DFT results

[transition-state theory on r²SCAN+rVV10] Si₂₈B₆P₄O₇₅ model of BPSG with three B and two P for every 14 Si, reaction P=O + H2 → P(H)-OH of one molecule with one P=O bond, at one 1.46 Å bond picked for a low transition state, with the attacked P bonded to O at 1.46, O at 1.56, O at 1.57 and O at 1.58 Å, and the double bond's O to 1 P (remark: not checked against measurements; the glass is a bond-switching model; other bonds change too; the highest of 2 saddles; no tunnelling or back reaction): log10 of the pre-exponential factor in s⁻¹ at 25 °C, including the zero-point contribution = 11.9, common logarithm of the rate constant in s⁻¹ at T = 400 °C, given a molecule neighboring the bond = 2.6, base-10 logarithm of the per-bond reaction rate in s⁻¹ under equilibrium with the gas phase (p = 1 bar, T = 400 °C) = -5.4, log10 of the pre-exponential factor in s⁻¹ at 400 °C, including the zero-point contribution = 11.8, common logarithm of the rate constant in s⁻¹ at T = 900 °C, given a molecule neighboring the bond = 6.4, base-10 logarithm of the per-bond reaction rate in s⁻¹ under equilibrium with the gas phase (p = 1 bar, T = 900 °C) = -0.6
[transition-state theory on r²SCAN+rVV10] silicon-rich amorphous SiN:H network in which H makes up 13% of the atoms (Si₅₂N₅₆H₁₆ cell), reaction Si-N + HCl → Si-Cl + H-N of one molecule with one Si-N bond, attack on Si with 3 N and 1 Si neighbours at one 1.78 Å bond chosen for a low-lying transition state, the departing N joined to 3 Si at 103° and 113° to the bond (remark: not checked against measurements; the glass is a bond-switching model; the attacked bond doesn't fully break; no tunnelling or back reaction): log10 of the pre-exponential factor in s⁻¹ at 900 °C, including the zero-point contribution = 12.8
[transition-state theory on r²SCAN+rVV10] organosilica glass (SiCOH) with Si:CH3 = 3:1 (model composition Si₃₀C₁₀O₅₅H₃₀), reaction Si-O + CH3OH → Si-OCH3 + H-O of one molecule with one Si-O bond, single 1.62 Å bond picked for low TS energy, attacked Si 4-fold coordinated by O, leaving O 2-fold coordinated by Si, bond angle at that O 122° (remark: not checked against measurements; the glass is a bond-switching model; a higher saddle may lie on the way; no tunnelling or back reaction): log10 of the pre-exponential factor in s⁻¹ at 900 °C, including the zero-point contribution = 11.4
[transition-state theory on r²SCAN+rVV10] MgSiO₃ glass, reaction Mg-O + NH3 → Mg-NH2 + H-O of one molecule with one Mg-O bond, for cleavage of one typical Mg–O bond of length 2.09 Å, Mg center bound to 5 O, departing O bound to 1 Si and 3 Mg, angles at O of 91°, 95° and 104° to the bond (remark: not checked against measurements; a learned potential made the glass; other bonds change too; includes the molecule's move from another atom, where it may react more easily; rough, as the saddle's unstable mode wasn't resolved; a higher saddle may lie on the way; no tunnelling or back reaction): log10 of the pre-exponential factor in s⁻¹ at 25 °C, including the zero-point contribution = 13.4, log10 of the pre-exponential factor in s⁻¹ at 400 °C, including the zero-point contribution = 13.3, log10 of the pre-exponential factor in s⁻¹ at 900 °C, including the zero-point contribution = 13.3
[transition-state theory on r²SCAN+rVV10] Al₂SiO₅ glass, reaction Si-O + H2 → Si-H + H-O of one molecule with one Si-O bond, attack at Si with 5 O nearest neighbors, breaking a typical 1.62 Å bond to O, which has 1 Si and 2 Al neighbors and bond angles of 93° and 132° with that bond (remark: not checked against measurements; a learned potential made the glass; other bonds change too; rough, as the saddle's unstable mode wasn't resolved; the attacked bond doesn't fully break; no tunnelling or back reaction): log10 of the pre-exponential factor in s⁻¹ at 25 °C, including the zero-point contribution = 10.9, log10 of the pre-exponential factor in s⁻¹ at 400 °C, including the zero-point contribution = 11.3, log10 of the pre-exponential factor in s⁻¹ at 900 °C, including the zero-point contribution = 11.2